Within PBE0-D3(BJ)/SMD//B3LYP-D4 with no outer waters, the aqueous conversion of [Cu(C6H4NO2)(H2O)4]⁺ (octahedral, doublet, ligand bound by 1 carboxyl O and 1 ring N) to [Cu(C6H4NO2)(H2O)2]⁺ (square planar, doublet, ligand bound by 1 carboxyl O and 1 ring N) (balanced by liquid water; ligand, in any protonation state: picolinate) (remark: not checked against measurements) is found to have a standard Gibbs energy change at 25 °C of 6.3 kJ/mol.
the interface of fcc Cu(111) with overlying hcp Ru(0001) (listed from the bottom up, matched at 16:13 surface cells, strained by up to 1.9%, each crystal's close-packed rows turned from the last one's by 14°) was studied in DFT-r2SCAN (remark: this method missed its lab check; an idealized interface), where its work of adhesion (between the lower Cu and the upper Ru) equals 3.44 J/m².
Within DFT-r2SCAN, W on In's site next to interstitial F in InGaZnO4 in P2/m (Ga and Zn ordered in rows, charge +2, on the In site with 6 O at 2.17 to 2.23 Å) (remark: such values missed their lab check) is found to have an initial-state O 1s binding-energy shift from the perfect crystal (mean over 2 atoms 3.4 Å from the defect's centre) of 0.41 eV, an initial-state O 1s binding-energy shift from the perfect crystal (one atom 3.8 Å from the defect's centre, the 3rd highest in value of 3 sorts there) of 0.22 eV, an initial-state O 1s binding-energy shift from the perfect crystal (one atom 3.8 Å from the defect's centre, the 2nd highest in value of 3 sorts there) of 0.33 eV and an initial-state O 1s binding-energy shift from the perfect crystal (one atom 3.8 Å from the defect's centre, the highest in value of 3 sorts there) of 1.31 eV.
Interstitial H (charge 0; as H on metal; nearest metals Zn at 1.8 Å, Zn at 1.8 Å, Ga at 2.4 Å, Ga at 2.7 Å and Zn at 3.0 Å) in amorphous multicomponent oxide with In, Ga and Zn cations in a mole ratio of 1:3:6 was studied in HSE06 on r2SCAN geometries (remark: not checked against measurements; a learned potential made the glass; the structure isn't a minimum in HSE06; this form is never the stable one in HSE06), where its standard deviation of the whole ESR pattern from In, Ga and H hyperfine splittings equals 17.0 mT, its standard deviation of the whole ESR pattern from In, Ga and H hyperfine splittings (without the nucleus that adds most) equals 1.6 mT and its participation ratio of the spin (as a share of a cell of about 150 atoms) equals 0.038.
Within DFT-r2SCAN, H_i–H_i in anatase titanium(IV) oxide (charge +2, C2h symmetry, atom: one of the defect's two H, with 1 O as neighbours) is found to have a single-atom (Einstein) wavenumber (stiffest axis, with all other atoms held) of 3472 cm-1, a single-atom (Einstein) wavenumber (middle axis, with all other atoms held) of 903 cm-1 and a single-atom (Einstein) wavenumber (softest axis, with all other atoms held) of 745 cm-1.
Within r2SCAN-D4//ωB97X-D3(BJ), the gas-phase dissociative electron attachment e⁻ + PbOCl2 → PbCl2 + O⁻ (remark: not checked against measurements) is found to have a thermochemical threshold energy at 0 K of -0.41 eV.
Within r2SCAN-D4/SMD//B3LYP-D4, the aqueous oxidation of the Si-H bond of Si(OH)F2-H by peracetic acid (3 further explicit waters, etchant at 1 mol/L, multistep oxidation) (remark: this method missed its lab check) is found to have a Gibbs energy barrier at 25 °C (largest rise from the reactants or any minimum reached first) of 47.8 kJ/mol and a log10 of the Eyring rate per bond in s⁻¹ (25 °C, 1 mol/L of etchant) of 4.4.
Within PBE0-D3(BJ)//ωB97X-D3(BJ), the gas-phase ion-pair formation e⁻ + BMe2(SiCl3) → BMe2⁺ + SiCl3⁻ + e⁻ (remark: not checked against measurements) is found to have a thermochemical threshold energy at 0 K of 6.98 eV.